Simulation summary

LiCd<sub>2</sub>GaTe<sub>4</sub> (I-42m), 3 GPa / DD-RSH-CAM / calculated minimum direct band gap: 2.605 eV
CdHgZn<sub>3</sub>Te<sub>5</sub> (R3m) / r2SCAN-L / calculated minimum direct band gap: 0.691 eV
Cd<sub>2</sub>Zn<sub>3</sub>S<sub>5</sub> (I-4m2) / HSE / calculated minimum direct band gap: 2.668 eV
wurtzite AlN (P63mc) / B3LYP / calculated minimum direct band gap: 6.221 eV [experiment: band gap = 6.0 eV (direct)]
InPS<sub>3</sub>Se (P1), uniaxial [001] strain of -1.5% / GW (G₀W₀@HSE06) / calculated minimum direct band gap: 3.934 eV
In2GaP3 (P3m1), -0.75% biaxial strain in the (0001) plane / QSGW / calculated minimum direct band gap: 1.760 eV
Al<sub>2</sub>BN<sub>2</sub>P (Imm2) / GGA-PBEsol / calculated minimum direct band gap: 1.266 eV
2H-SiC (P6<sub>3</sub>mc), uniaxial [1-100] strain of +1.6% / r²SCAN / calculated minimum direct band gap: 4.348 eV [experiment: unstrained SiC (cubic, F-43m): smallest direct gap = 6.0 eV (300 K)]
Y<sub>2</sub>In<sub>2</sub>AlN<sub>5</sub> (R-3m) / RS-DDH / calculated minimum direct band gap: 2.572 eV
CaAl<sub>2</sub>SnO<sub>6</sub> (R3) / r2SCAN0+SOC / calculated minimum direct band gap: 5.517 eV
Tl<sub>2</sub>H<sub>2</sub>I<sub>3</sub>Br (Fmm2), biaxially strained by -0.5% in the (001) plane / HSE / calculated minimum direct band gap: 2.872 eV
NaAlPb<sub>2</sub>O<sub>6</sub> (R3), same cell size and shape as NaFePb<sub>2</sub>O<sub>6</sub> / rev-vdW-DF2+U / calculated minimum direct band gap: 0.522 eV
RbMgH<sub>2</sub>F (P4/mmm), uniaxially strained by +2.25% along [110], zero transverse strain / DD-RSH-CAM / calculated minimum direct band gap: 6.696 eV
Ca<sub>3</sub>Sc<sub>4</sub>O<sub>9</sub> (R-3) / evGW@r2SCAN / calculated minimum direct band gap: 6.501 eV
Sc2InGaN4 (P2/m) / vdW-DF3-opt2 / calculated minimum direct band gap: 1.811 eV
AgGaI<sub>4</sub> (I-4) / evGW0@r2SCAN / calculated minimum direct band gap: 4.518 eV
SrMn2NAs (Cmcm) / r2SCAN50 / calculated minimum direct band gap: 4.239 eV / largest local spin magnetic moment μ<sub>spin</sub>: 4.229 μ_B
Mg2Si (Fm-3m), -1% biaxial strain in the (111) plane / HSE / calculated minimum direct band gap: 2.651 eV [experiment: unstrained Mg2Si (Fm-3m): smallest direct gap = 2.17 eV]
Sn<sub>2</sub>Si<sub>3</sub>Ge<sub>3</sub> (Pm), uniaxially strained by +2% along [001], zero transverse strain / ωB97X / calculated minimum direct band gap: 4.835 eV
KAlTe2 (C2/c) / LDA (remark: doubtful: it relaxed to a cell whose proportions differ from the given one's by over 8%) / calculated minimum direct band gap: 2.118 eV
La<sub>3</sub>NbO<sub>7</sub> (Cmcm) / r2SCAN+D3(BJ)-ATM / calculated minimum direct band gap: 3.482 eV
Cu<sub>6</sub>TaVSe<sub>8</sub> (P-4m2) / HSE / calculated minimum direct band gap: 2.085 eV
SrCaF4 (Cmmm) / GW (G₀W₀@r2SCAN) / calculated minimum direct band gap: 10.32 eV
LiInSe<sub>2</sub> (P-4m2), same cell size and shape as LiGaSe<sub>2</sub> / r²SCAN / calculated minimum direct band gap: 2.049 eV [experiment: unstrained LiInSe2 (Pna21): band gap = 2.86 eV]